YMnCoGe2 [F222] by PBEsol+SOC (remark: doubtful: the result may owe much to the strain of another method's geometry) => maximum site-projected spin moment 2.900 μ_B
ZrAuAl2 [P4/mmm, no. 123] by GGA-PBEsol => lowest Γ-point phonon frequency excluding acoustic modes (imaginary reported as negative) 89.03 1/cm, phonon contribution to the basal-plane electrical resistivity at 300 K 16.21 uOhm cm, phonon-limited resistivity along the c axis at 300 K 13.68 uOhm cm, e-ph coupling constant 0.331, electronic MFP λ_e (T = 300 K) 9.398 nm
AlB2P3 [P3m1, no. 156], at 4 GPa by PET-OMAD-S (machine-learned potential) => lowest Γ-point phonon frequency excluding acoustic modes (imaginary reported as negative) 106.7 1/cm
LuScIn2 [P4/mmm, no. 123] by PET-MAD-S 1.6 (machine-learned potential) => frequency of the highest optical mode at Γ in the computed cell 197.1 1/cm, ΔE_mix vs. P4/mmm ScIn and P4/mmm LuIn 7.785 meV per atom
MnFe2Co3 [P4/mmm], -2.4% biaxial strain in the (110) plane by r²SCAN => (110) out-of-plane strain 1.347 %
B2 ruthenium monoaluminide by PBEsol+DMFT => max. long-lived d moment (PM state) 0.123 μ_B, largest unscreened (instantaneous) d-shell local moment 1.409 μ_B, mass enhancement factor 1.201
AlBAs2 [R3m, no. 160] by r²SCAN => volume 18.3 Å3/atom
Cu5In [P-62m] by r²SCAN => resistivity ρ at 300 K 4.5 uOhm cm